Computed values

According to r²SCAN+SOC, TiWPtAl3 [Amm2, no. 38] (remark: doubtful: it includes the strain energy of another functional's geometry) has a formation energy of -0.51 eV/atom.